Compound & Symmetry & Case & Functional & Remark & Principal ⁸⁹Y hyperfine value (smallest in size) [MHz] & Principal ⁸⁹Y hyperfine value (middle in size) [MHz] & Principal ⁸⁹Y hyperfine value (largest in size) [MHz] \\
\hline
cubic Y2O3 & Ia-3 & Zr on Y's site next to a vacancy of Y, charge -1, spin 1/2, on the Y site with 6 O at a mean 2.28 Å and the Y site with 6 O at a mean 2.28 Å, about C1 symmetry, nucleus: Y with 6 O at 2.20 to 2.37 Å, 2.28 Å from the atom with the most spin & HSE06 & this charge is never the stable one; the isotropic part lacks core polarization & 7.28 & 7.63 & 7.92 \\